DFT results

crystal & symmetry & theory & remark & highest zone-center phonon frequency [cm⁻¹] \\
\hline
ZnLi4N2 & R-3m, rhombohedral & PET-OMat-S (machine-learned potential) & without LO-TO splitting & 696 \\